* HfZr3Ta2Nb2Ge4 (No. 5): HSE06 theoretical band gap 0.00 eV
* silver calcium tin chloride (Ag2CaSnCl6) (No. 146): HSE06 theoretical band gap 4.35 eV
* Hf3S2SeTe3 (No. 146), under biaxial strain of -3% in the (0001) plane, other dimensions fixed: LDA theoretical band gap 0.00 eV
* intermetallic AgCu2Al4 (No. 139): r2SCAN theoretical band gap 0.00 eV
* CaBiBS4 (C2/m): PBEsol theoretical band gap 1.53 eV
* β-BeO: rSCAN theoretical band gap 8.03 eV; vs measured: BeO (P63mc): band gap = 10.4 eV
* BaSrRh2Co2As4 (No. 21): PBEsol theoretical band gap 0.00 eV
* sodium rhodium selenide (NaRhSe2) (No. 160): PBEsol+DMFT theoretical band gap 0.98 eV
* Rb2NaZnF6 (Fm-3m): HSE06 theoretical band gap 0.00 eV
* LiNbO3-type MgTiO3 (No. 161): HSE06 theoretical band gap 5.04 eV; vs measured: MgTiO3 (R-3): band gap = 3.7 eV (298 K)
* La2AgGa3 (P3m1): HSE06 theoretical band gap 0.00 eV
* intermetallic Zr2AgZn6 (No. 191): PBEsol theoretical band gap 0.00 eV
* PtCu2Al (Pmm2): HISS theoretical band gap 0.00 eV
* LaBrClI (No. 6), +1.12% shear, axes [100] and [010]: DSH theoretical band gap 4.76 eV
* K2HOCl (P21/m), +1% uniaxial strain along [001]: PBEsol+D3(BJ) theoretical band gap 3.79 eV
* nickel boride (NiB) (No. 141): HISS theoretical band gap 0.00 eV; vs measured: NiB (Cmcm): band gap = 0 eV (metallic, no gap)